PBE predicts that the (010) surface of CuAl3 (R-3m) (5.6 Å film) (remark: doubtful) has a mean density of states in a window of roughly ±0.2 eV centred on E_F of 0.375 states/eV per atom. PBEsol predicts that the (10-10) face of rhombohedral Y2CO (R-3m) (5.0 Å film) has a mean density of states in a window of roughly ±0.2 eV centred on E_F of 0.379 states/eV per atom. PBEsol predicts that the (001) face of fcc iridium (3.8 Å film) has a mean density of states in a window of roughly ±0.2 eV centred on E_F of 1.810 states/eV per atom. r²SCAN gives the (100) face of orthorhombic tungsten diphosphide (9.5 Å film) a mean density of states in a window of roughly ±0.2 eV centred on E_F of 0.555 states/eV per atom.